DFT results

* InAl3Ga2PAs5 (space group Cm): r2SCAN meta-GGA hole effective mass (harmonic mean over directions) 0.217 m_0, energy of mixing ΔE_mix (reference states: InAl5PAs5 and InGa5PAs5, both in space group Cm) 2.644 meV atom⁻¹
* Y3AsS2 (space group Immm), (100) surface, 7.9 Å film: mBEEF (remark: doubtful: it includes the strain energy of another functional's geometry) surface energy σ 1.13 J m-2
* TiCd2Li2 (space group P4/m): SevenNet-0 (machine-learned potential) incompressibility 36 GPa
* Zn2Pd8As(0 0 1) (space group Immm), 6.6 Å slab: DFT (PBEsol) E_vac − EF 5.07 eV